Simulation summary

crystal  symmetry  system  theory  result  expt.
NiAg  P-6m2  -  MACE-MPA-0 (machine-learned potential)  frequency of the lowest Γ-point optical mode (negative values denote imaginary frequencies) 92.08 cm^-1  -
CoPd2Pt  Cm  -  MACE-MPA-0 (machine-learned potential)  frequency of the lowest Γ-point optical mode (negative values denote imaginary frequencies) 91.67 cm^-1  -
B11 ZrAg  P4/nmm  -  PBEsol  frequency of the lowest Γ-point optical mode (negative values denote imaginary frequencies) 128.8 cm^-1  -
Mg2Pb  Fm-3m  +3% uniaxial strain along [001], other dimensions held  PW91  frequency of the lowest Γ-point optical mode (negative values denote imaginary frequencies) 156.9 cm^-1  -
BeZn3Se4  P3m1  -  PBEsol  frequency of the lowest Γ-point optical mode (negative values denote imaginary frequencies) 40.93 cm^-1; mean high-frequency relative permittivity 6.883; isotropically averaged refractive index n(λ → ∞) 2.624  -
CuPt-type In0.5Ga0.5As  -  -  PET-MAD-S 1.6 (machine-learned potential)  frequency of the lowest Γ-point optical mode (negative values denote imaginary frequencies) 52.57 cm^-1  -
LiSbS2  P-3m1  -  PBE  frequency of the lowest Γ-point optical mode (negative values denote imaginary frequencies) 64.12 cm^-1  -
CaAl2ZrO6  R32  -  rigid-ion Morse (force field)  frequency of the lowest Γ-point optical mode (negative values denote imaginary frequencies) -218.1 cm^-1  -
PbMgSeTe  R3m  -  PBEsol  frequency of the lowest Γ-point optical mode (negative values denote imaginary frequencies) 64.08 cm^-1  -
TiAsCl  P3m1  -  optB88-vdW  frequency of the lowest Γ-point optical mode (negative values denote imaginary frequencies) 123.6 cm^-1  -
anatase hafnium oxide  I4_1/amd  (001) in-plane biaxial strain of -1%  PBE  frequency of the lowest Γ-point optical mode (negative values denote imaginary frequencies) 115.5 cm^-1; mean high-frequency relative permittivity 4.071  unstrained HfO2 (phase not stated): electronic permittivity = 4 (refractive index squared)
α-magnesium  -  (0001) in-plane biaxial strain of -1%  PET-OMAD-S (machine-learned potential)  frequency of the lowest Γ-point optical mode (negative values denote imaginary frequencies) 125.9 cm^-1  -
GeTiO3  Pm-3m  -  PBEsol  frequency of the lowest Γ-point optical mode (negative values denote imaginary frequencies) -241.5 cm^-1; mean high-frequency relative permittivity 9.699; isotropically averaged refractive index n(λ → ∞) 3.114; refractive index difference ne − no 0.000  -
InGaS2  P63mc  -  PET-OMAD-S+D3(BJ) (machine-learned potential)  frequency of the lowest Γ-point optical mode (negative values denote imaginary frequencies) 25.28 cm^-1  -
alpha-gallium  -  (100) in-plane biaxial strain of +1.2%  PBE  frequency of the lowest Γ-point optical mode (negative values denote imaginary frequencies) 73.54 cm^-1  -
Al4PAs2Sb  Cm  -  PET-OMat-S (machine-learned potential)  frequency of the lowest Γ-point optical mode (negative values denote imaginary frequencies) 60.61 cm^-1  -
barium sulfite (BaSO3)  P2_1/m  -  PBEsol  frequency of the lowest Γ-point optical mode (negative values denote imaginary frequencies) 76.71 cm^-1; mean high-frequency relative permittivity 3.231; isotropically averaged refractive index n(λ → ∞) 1.798  -
ordered MgSe0.4Te0.6  R-3m  -  PET-MAD-S 1.6 (machine-learned potential)  frequency of the lowest Γ-point optical mode (negative values denote imaginary frequencies) 47.22 cm^-1  -
FeCoMnNi  Pmmm  -  MACE-MPA-0 (machine-learned potential)  frequency of the lowest Γ-point optical mode (negative values denote imaginary frequencies) 177.3 cm^-1  -
Mg2LaSbO6  R-3  -  MACE-MPA-0 (machine-learned potential)  frequency of the lowest Γ-point optical mode (negative values denote imaginary frequencies) 101.4 cm^-1  -
SiGe  Pmma  -3% biaxial strain in the (100) plane  PET-OMAD-S (machine-learned potential)  frequency of the lowest Γ-point optical mode (negative values denote imaginary frequencies) 82.49 cm^-1  -
InGaO3  R3c  (0001) in-plane biaxial strain of +1.6%  revPBE  frequency of the lowest Γ-point optical mode (negative values denote imaginary frequencies) 118.1 cm^-1  -
ordered Ba0.5Ca0.5O  P-6m2  -  rigid-ion Morse (force field)  frequency of the lowest Γ-point optical mode (negative values denote imaginary frequencies) 128.8 cm^-1  -
CuScNF  P3m1  -  BLYP  frequency of the lowest Γ-point optical mode (negative values denote imaginary frequencies) -104.8 cm^-1  -